Calculated properties

Crystal, Space group, Method, Remark, Electron band mass [m_e]
RbKSn2O3, R-3m, SCAN, -, 0.30
InAgCs2ClF5, I4mm, PBEsol, -, 0.44
Bi4O4TeSe, Cmmm, SCAN, doubtful: the gap is so narrow that the bands may be inverted, 0.15
AlGaS3, C2/m, PW91, -, 0.61
CdMg5Se4S2, Cm, r²SCAN, -, 0.23
HfZrSeS5, Pm, PBE+D3(BJ), -, 0.30
Zn3PbBa2O6, C2, PBEsol, -, 0.61
ZnMg2Cd3Te6, P31m, LDA, -, 0.09